Task: estimate the HSE06-D3(BJ)//r2SCAN+rVV10 result for the etch step (*O)2Si(OH)2 + H2O(g) + H2O(g) → (*O)Si(OH)3 + *OH + H2O(g) (H2O breaking the Si-O back bond, with a second H2O as the proton's relay) on amorphous SiO2 surface with 4.1 OH nm⁻² (initial d(Si–O) = 1.60, 1.63, 1.64, 1.64 Å at one Si site, 1.45 nm² supercell) (remark: r2SCAN+rVV10 missed its lab check on barriers; a higher saddle may lie on the way; one patch of a glass that a learned potential made; one site of one small amorphous model; the surface is metastable, as it has a lower form).
Answer: reverse reaction barrier with the products still adsorbed 0.82 eV